Compound; Space group; System; Method; Remark; Result
tetragonal In7P2As2Sb3; #119; bismuth substitutional on antimony (site 1 of 2), 1 out of 6; DFT (r2SCAN); -; "lattice constant a 4.422 Å; lattice constant c 43.85 Å; mean distance from the doped site to its 4 nearest neighbours 2.853 Å; change in volume per atom 0.675 %"
trigonal MgMoF6 (magnesium molybdenum fluoride); #163; -; DFT (r2SCAN); -; "lattice constant a 4.973 Å; lattice constant c 9.468 Å"
orthorhombic WSnS4 (tungsten tin sulfide); #59; -; r²SCAN+rVV10; -; "lattice constant a 3.363 Å; lattice constant b 11.97 Å; lattice constant c 6.245 Å; density 5.690 g/cm³; mean distance to the nearest neighbour 2.445 Å; mean spacing of the layers 5.987 Å"
tetragonal Ni2ZrGe2 (nickel zirconium germanide); #139; zinc substitutional on germanium, 1 out of 10; DFT (r2SCAN); -; "lattice constant a 3.833 Å; lattice constant c 9.955 Å; mean distance from the doped site to its 5 nearest neighbours 2.342 Å; change in volume per atom -0.127 %"
D03-ordered Fe3Al; -; germanium substitutional on aluminum, 1 out of 8; DFT (r2SCAN); -; "lattice constant a 5.780 Å; mean distance from the doped site to its 8 nearest neighbours 2.493 Å; change in volume per atom -0.311 %"
Ge3Si7C2; P3m1; In substituting for Ge (next to 1 Ge and 3 Si), 1 in 12; DFT (r2SCAN); -; "lattice constant a 3.634 Å; lattice constant c 18.36 Å; mean distance from the doped site to its 4 nearest neighbours 2.477 Å; change in volume per atom 0.923 %"
monoclinic ordered Ta0.75Nb1.25CN; #8; oxygen substitutional on nitrogen (site 4 of 4), 1 out of 12; DFT (r2SCAN); -; "lattice constant a 10.01 Å; lattice constant b 4.433 Å; lattice constant c 8.905 Å; mean distance from the doped site to its 6 nearest neighbours 2.395 Å; change in volume per atom 0.505 %"
rhombohedral Cs4CdNi3F12 (cesium cadmium nickel fluoride); #166; platinum substitutional on nickel (site 1 of 2), 1 out of 6; DFT (r2SCAN); -; "lattice constant a 6.192 Å; lattice constant c 30.71 Å; mean distance from the doped site to its 6 nearest neighbours 2.217 Å; change in volume per atom 2.208 %"
hexagonal Ta3CrSe8 (tantalum chromium selenide); #187; antimony substitutional on tantalum (site 2 of 2), 1 out of 9; rVV10; not the ground state; "lattice constant a 3.538 Å; lattice constant c 25.29 Å; mean distance from the doped site to its 6 nearest neighbours 2.865 Å; change in volume per atom 2.598 %"
MgV2O4; I41/amd; Mn substituting for V, 1 in 8; DFT (r2SCAN); not the ground state; "lattice constant a 5.917 Å; lattice constant c 8.529 Å; mean distance from the doped site to its 6 nearest neighbours 2.072 Å; change in volume per atom 1.079 %"
Pb2SeTe; Pmmn; -; hybrid DFT (HSE06); -; "lattice constant a 4.472 Å; lattice constant b 6.382 Å; lattice constant c 8.964 Å; density 8.061 g/cm³; mean distance to the nearest neighbour 3.114 Å; shortest distance between two atoms 3.087 Å"
monoclinic KPbF2Br; #15; rubidium substitutional on potassium, 1 out of 6; DFT (r2SCAN); -; "lattice constant a 6.024 Å; lattice constant b 13.13 Å; lattice constant c 5.798 Å; mean distance from the doped site to its 4 nearest neighbours 2.747 Å; change in volume per atom 1.204 %"
orthorhombic Ca2NbNi3As4 (calcium niobium nickel arsenide); #21; -; DFT (r2SCAN); -; "lattice constant a 5.834 Å; lattice constant b 5.846 Å; lattice constant c 10.11 Å"
rhombohedral La3AlN (lanthanum aluminum nitride); #166; sulfur substitutional on nitrogen, 1 out of 7; DFT (r2SCAN); -; "lattice constant a 7.290 Å; lattice constant c 8.923 Å; mean distance from the doped site to its 6 nearest neighbours 2.769 Å; change in volume per atom 3.213 %"
tetragonal AlO (aluminum oxide); #139; -; DFT (r2SCAN); -; "lattice constant a 3.504 Å; lattice constant c 8.291 Å; density 2.804 g/cm³; mean distance to the nearest neighbour 1.916 Å; mean distance from Al to its 4 nearest neighbours 1.916 Å"
tetradymite-type Sb2SeTe2; #166; silicon substitutional on tellurium, 1 out of 14; r²SCAN+D3(BJ); -; "lattice constant a 4.170 Å; lattice constant c 30.25 Å; mean distance from the doped site to its 3 nearest neighbours 2.672 Å; change in volume per atom -2.330 %"